[r2SCAN] orthorhombic LaSc2Rh [Pnma, No. 62]: ΔHf = -0.49 eV atom⁻¹
[r2SCAN] Ba2AcPuO6 [P21/c]: ΔHf = -3.26 eV atom⁻¹
[r2SCAN] orthorhombic Sc2TaCo2 [Immm, No. 71]: ΔHf = -0.12 eV atom⁻¹
[r2SCAN+rVV10] monoclinic ScPuCl5 [C2/c, No. 15]: ΔHf = -2.37 eV atom⁻¹
[r2SCAN] monoclinic Sr3Hf2ZrAs6 [C2/m, No. 12]: ΔHf = -1.34 eV atom⁻¹
[r2SCAN] rhombohedral Pb2MgTeO6 [R-3, No. 148]: ΔHf = -1.62 eV atom⁻¹
[r2SCAN] orthorhombic Ta6W5Mn [Immm, No. 71]: ΔHf = -0.07 eV atom⁻¹
[r2SCAN] tetragonal FePd2Au2 [I4/mmm, No. 139]: ΔHf = -0.13 eV atom⁻¹